Simulation summary

r2SCAN+rVV10 predicts that monoclinic Li2Mg5In2O9 in Cm has a theoretical bandgap of 3.56 eV.

r²SCAN predicts that orthorhombic Y2ZnTe4(101) surface in Pnma has an IP of 5.38 eV.